DFT results

PBEsol run on MgZn4Te5 [I-4] finished: elastic constant C13 = 38.18 GPa, elastic constant C33 = 64.99 GPa, elastic constant C44 = 27.43 GPa, Poisson's ratio (Hill average) = 0.310, longitudinal speed of sound in a polycrystal = 3.743 km/s, transverse speed of sound in a polycrystal = 1.965 km/s
PBEsol run on LiAgGa2Se4 [I-4] finished: elastic constant C13 = 40.82 GPa, elastic constant C33 = 60.39 GPa, elastic constant C44 = 24.81 GPa, Poisson's ratio (Hill average) = 0.332, longitudinal speed of sound in a polycrystal = 3.783 km/s, transverse speed of sound in a polycrystal = 1.896 km/s
PBEsol run on Ca2HgO3 [R-3m] finished: elastic constant C13 = 60.91 GPa, elastic constant C33 = 244.5 GPa, elastic constant C44 = 2.22 GPa, Poisson's ratio (Hill average) = 0.407
HSE06 run on HfPdGa2 [P4/mmm] finished: elastic constant C13 = 97.69 GPa, elastic constant C33 = 194.7 GPa, elastic constant C44 = 73.57 GPa, Poisson's ratio (Hill average) = 0.312, longitudinal speed of sound in a polycrystal = 4.425 km/s, transverse speed of sound in a polycrystal = 2.311 km/s
AM05 run on SrAuSb [P-6m2] finished: elastic constant C13 = 18.46 GPa, elastic constant C33 = 71.42 GPa, elastic constant C44 = 19.84 GPa, Poisson's ratio (Hill average) = 0.282, longitudinal speed of sound in a polycrystal = 3.386 km/s, transverse speed of sound in a polycrystal = 1.865 km/s
HISS run on HfPtAg [I4mm] finished: elastic constant C13 = 104.8 GPa, elastic constant C33 = 251.4 GPa, elastic constant C44 = 79.44 GPa, Poisson's ratio (Hill average) = 0.308
rVV10 run on LaH2I [R-3m] finished: elastic constant C13 = 11.03 GPa, elastic constant C33 = 46.65 GPa, elastic constant C44 = 10.32 GPa, Poisson's ratio (Hill average) = 0.255
PBEsol run on MgTi2C [R3m] finished: elastic constant C13 = 33.17 GPa, elastic constant C33 = 181.4 GPa, elastic constant C44 = 10.25 GPa, Poisson's ratio (Hill average) = 0.343